DFT results

[r2SCAN ΔSCF on HSE06 geometries] Al2O3 film on the As-terminated In0.5Ga0.5As(001) substrate, As atom (bonded to 1 Ga at 2.46 Å, 1 Al at 2.51 Å and 1 In at 2.69 Å; 0.0 Å from the defect's centre; 0.8 Å into the In0.5Ga0.5As from the interface) at an As dangling bond (backed by one Al, one Ga and one In) (charge -1; 0.8 Å into the In0.5Ga0.5As from the interface) in a stack (remark: atoms' shifts narrowly missed their lab check; one small model of the interface; the alloy is an ordered stand-in): core-level As 3d binding-energy shift (relative to the mean line inside the In0.5Ga0.5As without the defect) = -0.56 eV
[HSE06 ΔSCF on r2SCAN geometries] CuAu-I ordered InGaAs2 (P-4m2), O on As's site, In and Ga in alternate (001) planes (the real alloy is mostly random), charge +1, atom: As with 2 Ga at 2.41 to 2.49 Å and 2 In at 2.64 to 2.66 Å, 4.6 Å from the defect (remark: such values missed their lab check; one k-point can split like atoms by about 0.3 eV): core-level As 3d binding-energy shift (relative to the perfect crystal) = 0.38 eV
[r2SCAN ΔSCF] wurtzite gallium(III) nitride (P63mc), As on the N site neighboring a vacant N site, charge +1, atom: As with 4 Ga at 2.26 to 2.29 Å, part of the defect (remark: such values missed their lab check): core-level As 3d binding-energy shift (relative to As on Ga's site at charge +2) = -4.66 eV, initial-state part of the As 3d shift (relative to As on Ga's site at charge +2) = -4.65 eV, final-state (screening) part of the As 3d shift (relative to As on Ga's site at charge +2) = -0.01 eV
[HSE06 ΔSCF] In0.5Al0.5As coherently grown on (001)-oriented In0.5Ga0.5As, As atom (bonded to 2 Ga at 2.49 Å and 2 In at 2.62 Å; 9.5 Å into the In0.5Ga0.5As from the interface) in a stack (remark: atoms' shifts narrowly missed their lab check; one small model of the interface; the alloy is an ordered stand-in): core-level As 3d binding-energy shift (relative to the mean line inside the In0.5Ga0.5As) = 0.00 eV
[r2SCAN ΔSCF] cubic BAs (F-43m), Si on As's site, charge -1, atom: As with 4 B at 2.07 Å, 3.4 Å from the defect (remark: such values missed their lab check): core-level As 3d binding-energy shift (relative to the perfect crystal) = -0.46 eV, initial-state part of the As 3d shift (relative to the perfect crystal) = -0.45 eV, final-state (screening) part of the As 3d shift (relative to the perfect crystal) = -0.01 eV
[HSE06 ΔSCF on r2SCAN geometries] zinc-blende GaAs (F-43m), As on Ga's site next to a vacancy of Ga, charge -1, atom: As with 4 As at 2.49 to 2.51 Å, part of the defect (remark: such values missed their lab check; one k-point can split like atoms by about 0.3 eV): core-level As 3d binding-energy shift (relative to the perfect crystal) = 1.59 eV
[PBEsol ΔSCF on HSE06 geometries] HfO2 film on the Ga-terminated GaAs(001) substrate, As atom (bonded to 4 Ga at 2.45 to 2.46 Å; 7.6 Å into the GaAs from the interface) in a stack (remark: atoms' shifts narrowly missed their lab check; one small model of the interface): core-level As 3d binding-energy shift (relative to the mean line inside the GaAs) = 0.00 eV, initial-state part of the As 3d shift (relative to the mean line inside the GaAs) = 0.00 eV, final-state (screening) part of the As 3d shift (relative to the mean line inside the GaAs) = 0.00 eV
[r2SCAN ΔSCF on HSE06 geometries] AlAs coherently grown on (001)-oriented GaAs, mean line of the regular As atoms inside the AlAs in a stack (remark: one small model of the interface; includes this model's interface dipole): core-level As 3d binding-energy shift (relative to the mean line inside the GaAs) = -0.07 eV